DFT results

compound  symmetry  system  functional  result
monoclinic Ge2N4Si  P2_1/m, no. 11  -  PBEsol  cell length a 7.878 angstrom; lattice parameter b 3.022 angstrom; c-axis lattice parameter 7.911 angstrom; crystal density 4.650 g cm⁻³; avg. NN distance rNN 1.777 angstrom; cell angle beta (conventional cell) 119.6 °
monoclinic HfSe2Te2Zr  P2/m, no. 10  keeping the HfPtSe2Te2 lattice  rev-vdW-DF2  avg. NN distance rNN 2.714 angstrom; mean Zr-site bond distance (CN = 6) 2.738 angstrom
orthorhombic AlIn2P2Sb  Imm2, no. 44  -  PBEsol  enthalpy of formation -0.18 eV per atom
tetragonal NaLaTi2O6 (sodium lanthanum titanium oxide)  I-42m, no. 121  -  PBE  crystal density 4.988 g cm⁻³; avg. NN distance rNN 2.078 angstrom; cell length a 5.470 angstrom; c-axis lattice parameter 7.870 angstrom; mean Ti-site bond distance (CN = 6) 1.968 angstrom